* amorphous 1:3:6 indium-gallium-zinc oxide, In atom (neighbours O at 2.03, 2.08, 2.19, 2.46, 2.48 and 2.50 Å; nearest metal Ga at 3.16 Å), defect-free quenched configuration #4: HSE06 ΔSCF on r²SCAN geometries (remark: not checked against measurements; a learned potential made the glass) In 3d core-level shift (CLS) from the mean In binding energy in the pristine film 0.42 eV
* non-crystalline InGaZnO4 formed by cooling at 3 kelvin per picosecond, In atom (with a share of the trapped electrons; neighbours O at 2.12, 2.22, 2.27 and 2.28 Å; nearest metal In at 2.82 Å; 4.11 Å from the defect) at interstitial H (charge -1; as a hydroxyl; nearest metals In at 2.3 Å, Ga at 2.5 Å, In at 2.5 Å, Ga at 2.8 Å and Zn at 3.0 Å): LAK ΔSCF on r²SCAN geometries (remark: not checked against measurements; a learned potential made the glass; metals trap two of the electrons, and in HSE06 such forms are almost never as stable as charge +1; without the cell's charged background, about 0.2 eV higher per unit of positive charge) In 3d core-level shift (CLS) from the mean In binding energy in the pristine film -0.80 eV
* amorphous In-Ga-Zn oxide (In:Ga:Zn = 3:1:2), In atom (with a share of the trapped electrons; neighbours O at 2.16, 2.20, 2.30 and 2.37 Å; nearest metal In at 2.81 Å; 4.07 Å from the defect) at interstitial H (charge -1; as a hydroxyl; nearest metals In at 2.6 Å, In at 2.7 Å, In at 3.0 Å, In at 3.0 Å and In at 3.1 Å): HSE06 ΔSCF on r²SCAN geometries (remark: not checked against measurements; a learned potential made the glass; the structure isn't a minimum in HSE06; it may ionize in a larger cell; metals trap two of the electrons, and in HSE06 such forms are almost never as stable as charge +1; includes a lasting rearrangement of the glass; without the cell's charged background, about 0.2 eV higher per unit of positive charge) In 3d core-level shift (CLS) from the mean In binding energy in the pristine film -0.56 eV
* amorphous 2:2:1 indium-gallium-zinc oxide, In atom (with a share of the trapped electrons; neighbours O at 2.18, 2.19, 2.22, 2.23 and 2.37 Å; nearest metal In at 2.79 Å; 2.87 Å from the defect) at interstitial H (charge -1; as a hydroxyl; nearest metals Zn at 2.4 Å, Zn at 2.5 Å, In at 2.8 Å, In at 2.9 Å and In at 2.9 Å): LAK ΔSCF on r²SCAN geometries (remark: not checked against measurements; a learned potential made the glass; metals trap two of the electrons, and in HSE06 such forms are almost never as stable as charge +1; includes a lasting rearrangement of the glass; without the cell's charged background, about 0.2 eV higher per unit of positive charge) In 3d core-level shift (CLS) from the mean In binding energy in the pristine film -0.50 eV
* amorphous 3:1:1 indium-gallium-zinc oxide, In atom (with a share of the trapped electrons; neighbours O at 2.16, 2.17, 2.23 and 2.28 Å; nearest metal In at 2.88 Å; 1.66 Å from the defect) at an O vacancy (charge 0; the missing O was bonded to 3 In; nearest metals In at 1.7 Å, In at 1.8 Å, In at 2.2 Å, In at 3.2 Å and Ga at 3.6 Å): LAK ΔSCF on r²SCAN geometries (remark: not checked against measurements; a learned potential made the glass) In 3d core-level shift (CLS) from the mean In binding energy in the pristine film -0.32 eV
* amorphous 1:2:1 indium-gallium-zinc oxide, In atom (with a share of the trapped electrons; neighbours O at 2.14, 2.15, 2.21 and 2.41 Å; nearest metal Ga at 2.67 Å; 1.85 Å from the defect) at an O vacancy holding one H (charge -1; as H on metal; the missing O was bonded to 2 In and 1 Ga; nearest metals Ga at 1.6 Å, In at 1.9 Å, In at 2.3 Å, In at 3.2 Å and Zn at 3.3 Å): HSE06 ΔSCF on r²SCAN geometries (remark: not checked against measurements; a learned potential made the glass; metals trap two of the electrons, and in HSE06 such forms are almost never as stable as charge +1; without the cell's charged background, about 0.2 eV higher per unit of positive charge) In 3d core-level shift (CLS) from the mean In binding energy in the pristine film -0.30 eV
* amorphous 1:1:2 indium-gallium-zinc oxide, In atom (with a share of the trapped electrons; neighbours O at 2.13, 2.17 and 2.24 Å; nearest metal Zn at 2.61 Å; 1.51 Å from the defect) at an O vacancy (charge 0; the missing O was bonded to 1 In, 1 Ga and 2 Zn; nearest metals In at 1.5 Å, Zn at 2.2 Å, Zn at 2.3 Å, Ga at 2.7 Å and Zn at 3.5 Å): HSE06 ΔSCF on r²SCAN geometries (remark: not checked against measurements; a learned potential made the glass) In 3d core-level shift (CLS) from the mean In binding energy in the pristine film -0.16 eV
* cubic In2O3, S substituting for O, charge 0, atom: In with 5 O at 2.10 to 2.29 Å and 1 S at 2.49 Å, 2.5 Å from the defect: HSE06 ΔSCF on r²SCAN geometries (remark: such values missed their lab check, which had only other elements) In 3d core-level shift relative to the same site in the perfect crystal 0.10 eV, In 3d BE shift referenced to the mean over In sites in the pristine host 0.12 eV
* amorphous In-Zn-O with In:Zn = 1:1, In atom (with a share of the trapped electrons; neighbours O at 2.11, 2.14, 2.26 and 2.46 Å; nearest metal In at 2.83 Å; 1.69 Å from the defect) at an O vacancy holding one H (charge -1; as H on metal; the missing O was bonded to 3 In and 1 Zn; nearest metals In at 1.7 Å, In at 2.3 Å, In at 2.5 Å, In at 2.5 Å and Zn at 3.5 Å): LAK ΔSCF on r²SCAN geometries (remark: not checked against measurements; a learned potential made the glass; it may ionize in a larger cell; metals trap two of the electrons, and in HSE06 such forms are almost never as stable as charge +1; without the cell's charged background, about 0.2 eV higher per unit of positive charge) In 3d core-level shift (CLS) from the mean In binding energy in the pristine film -0.65 eV
* Si, In–In defect pair (In(Si)–In(Si)), charge 0, atom: In with 3 Si at 2.49 to 2.50 Å and 1 In at 3.00 Å, part of the defect: r²SCAN ΔSCF (remark: such values missed their lab check, which had only other elements; one k-point can split like atoms by about 0.3 eV; less sure, as charge may have moved towards the hole) ΔE_B(In 3d) relative to In_Si (q = -1) 0.97 eV, In 3d XPS shift due to final-state effects (referenced to indium substituting for silicon in the -1 charge state) -0.08 eV
* amorphous 4:1:1 indium-gallium-zinc oxide, In atom (neighbours O at 2.02, 2.06, 2.08 and 2.09 Å; nearest metal Ga at 3.24 Å), defect-free quenched configuration #4: r²SCAN ΔSCF (remark: not checked against measurements; a learned potential made the glass) In 3d core-level shift (CLS) from the mean In binding energy in the pristine film 0.39 eV
* amorphous 3:2:1 indium-gallium-zinc oxide, In atom (neighbours O at 2.12, 2.15, 2.21 and 2.28 Å; H at 1.73 Å; nearest metal In at 3.28 Å; 1.73 Å from the defect) at interstitial H (charge -1; as H on metal; nearest metals In at 1.7 Å, Zn at 2.8 Å, In at 3.1 Å, Ga at 3.2 Å and Ga at 3.2 Å): HSE06 ΔSCF on r²SCAN geometries (remark: not checked against measurements; a learned potential made the glass; usually not the lowest form at this charge; without the cell's charged background, about 0.2 eV higher per unit of positive charge) In 3d core-level shift (CLS) from the mean In binding energy in the pristine film -0.52 eV
* amorphous In-Ga-Zn oxide (In:Ga:Zn = 5:1:6), In atom (with a share of the trapped electrons; neighbours O at 2.06, 2.25 and 2.33 Å; nearest metal In at 2.88 Å; 3.65 Å from the defect) at interstitial H (charge -1; as a hydroxyl; nearest metals Zn at 2.4 Å, Zn at 2.5 Å, In at 2.7 Å, Zn at 2.9 Å and Zn at 3.3 Å): LAK ΔSCF on r²SCAN geometries (remark: not checked against measurements; a learned potential made the glass; it may ionize in a larger cell; metals trap two of the electrons, and in HSE06 such forms are almost never as stable as charge +1; without the cell's charged background, about 0.2 eV higher per unit of positive charge) In 3d core-level shift (CLS) from the mean In binding energy in the pristine film -0.39 eV
* amorphous 10:1:1 indium-gallium-zinc oxide, In atom (with a share of the trapped electrons; neighbours O at 2.07, 2.13 and 2.13 Å; H at 2.34 Å; nearest metal In at 2.97 Å; 1.66 Å from the defect) at an O vacancy holding one H (charge -1; as H on metal; the missing O was bonded to 3 In and 1 Zn; nearest metals In at 1.7 Å, In at 2.0 Å, In at 2.3 Å, In at 3.5 Å and In at 3.9 Å): LAK ΔSCF on r²SCAN geometries (remark: not checked against measurements; a learned potential made the glass; it may ionize in a larger cell; metals trap two of the electrons, and in HSE06 such forms are almost never as stable as charge +1; without the cell's charged background, about 0.2 eV higher per unit of positive charge) In 3d core-level shift (CLS) from the mean In binding energy in the pristine film -0.32 eV
* amorphous In-Ga-Zn oxide (In:Ga:Zn = 1:1:4), metal with a share of the trapped electrons at interstitial H (charge -1; with two electrons trapped on metals): LAK ΔSCF on r²SCAN geometries (remark: not checked against measurements; a learned potential made the glass; without the cell's charged background, about 0.2 eV higher per unit of positive charge; some sites may ionize in a larger cell; some sites aren't minima in HSE06; some sites include a lasting rearrangement of the glass; most sites are probably less stable than at charge +1) average In 3d binding energy shift for 16 sites occupied by In, with respect to the In average in the defect-free film -0.53 eV, lowest shift in In 3d core-electron binding energy (ΔCEBE) among 16 indium sites, measured from the indium mean in the defect-free film -0.84 eV, XPS binding-energy shift of In 3d from the indium average in the defect-free film (highest value among 16 sites where the probed atom is In) -0.13 eV, In 3d XPS binding-energy shift from the element's average in the defect-free film (mean over the 8 sites 3-fold coordinated by O) -0.51 eV, In 3d XPS binding-energy shift from the element's average in the defect-free film (mean over the 7 sites 4-fold coordinated by O) -0.55 eV
* amorphous In-Ga-Zn oxide (In:Ga:Zn = 2:1:3), In atom (with a share of the trapped electrons; neighbours O at 2.11, 2.13 and 2.17 Å; nearest metal Zn at 2.63 Å; 1.23 Å from the defect) at an O vacancy (charge 0; the missing O was bonded to 1 In and 2 Zn; nearest metals In at 1.2 Å, Zn at 2.3 Å, Zn at 2.4 Å, In at 3.0 Å and Zn at 3.1 Å): r²SCAN ΔSCF (remark: not checked against measurements; a learned potential made the glass; includes a lasting rearrangement of the glass) In 3d core-level shift (CLS) from the mean In binding energy in the pristine film -0.03 eV
* amorphous In-Zn-O with In:Zn = 5:1, metal with a share of the trapped electrons at an O vacancy (charge 0): r²SCAN ΔSCF (remark: not checked against measurements; a learned potential made the glass; most sites may ionize in a larger cell; some sites aren't minima in HSE06; some sites include a lasting rearrangement of the glass) In 3d XPS binding-energy shift from the element's average in the defect-free film (mean over the 4 sites 5-fold coordinated by O) -0.41 eV
* amorphous 2:1:1 indium-gallium-zinc oxide, In atom (with a share of the trapped electrons; neighbours O at 2.11, 2.18, 2.26 and 2.40 Å; nearest metal In at 3.18 Å; 1.63 Å from the defect) at an O vacancy (charge 0; the missing O was bonded to 2 In and 1 Ga; nearest metals In at 1.6 Å, In at 1.8 Å, In at 2.7 Å, Ga at 2.8 Å and Ga at 3.4 Å): HSE06 ΔSCF on r²SCAN geometries (remark: not checked against measurements; a learned potential made the glass) In 3d core-level shift (CLS) from the mean In binding energy in the pristine film -0.27 eV
* amorphous 5:1:3 indium-gallium-zinc oxide, In atom (with a share of the trapped electrons; neighbours O at 2.13, 2.23, 2.29, 2.31 and 2.50 Å; nearest metal In at 2.98 Å; 1.99 Å from the defect) at an O vacancy (charge 0; the missing O was bonded to 2 In, 1 Ga and 1 Zn; nearest metals In at 1.6 Å, In at 2.0 Å, Zn at 2.5 Å, Ga at 2.8 Å and Zn at 3.6 Å): HSE06 ΔSCF on r²SCAN geometries (remark: not checked against measurements; a learned potential made the glass) In 3d core-level shift (CLS) from the mean In binding energy in the pristine film -0.15 eV
* amorphous 2:1:2 indium-gallium-zinc oxide, In atom (with a share of the trapped electrons; neighbours O at 2.16, 2.17, 2.20 and 2.25 Å; H at 2.32 Å; nearest metal In at 2.88 Å; 2.04 Å from the defect) at an O vacancy holding one H (charge -1; as H on metal; the missing O was bonded to 2 In, 1 Ga and 1 Zn; nearest metals Zn at 1.9 Å, In at 2.0 Å, In at 2.5 Å, Ga at 2.6 Å and Zn at 3.2 Å): r²SCAN ΔSCF (remark: not checked against measurements; a learned potential made the glass; metals trap two of the electrons, and in HSE06 such forms are almost never as stable as charge +1; without the cell's charged background, about 0.2 eV higher per unit of positive charge) In 3d core-level shift (CLS) from the mean In binding energy in the pristine film -0.03 eV
* amorphous In-Ga-O with In:Ga = 1:5, In atom (neighbours O at 2.08, 2.09, 2.13, 2.18 and 2.20 Å; nearest metal Ga at 2.88 Å; 2.38 Å from the defect) at an O vacancy (charge +2; the missing O was bonded to 1 In and 2 Ga; nearest metals Ga at 2.0 Å, In at 2.4 Å, Ga at 2.5 Å, Ga at 3.4 Å and Ga at 3.7 Å): HSE06 ΔSCF on r²SCAN geometries (remark: not checked against measurements; a learned potential made the glass; the structure isn't a minimum in HSE06; includes a lasting rearrangement of the glass; without the cell's charged background, about 0.2 eV higher per unit of positive charge) In 3d core-level shift (CLS) from the mean In binding energy in the pristine film 0.67 eV
* amorphous In-Ga-Zn oxide (In:Ga:Zn = 1:3:2), In atom (neighbours O at 2.08, 2.13, 2.13, 2.14 and 2.16 Å; nearest metal Ga at 2.97 Å), defect-free, quenched sample 7: LAK ΔSCF on r²SCAN geometries (remark: not checked against measurements; a learned potential made the glass) In 3d core-level shift (CLS) from the mean In binding energy in the pristine film 0.15 eV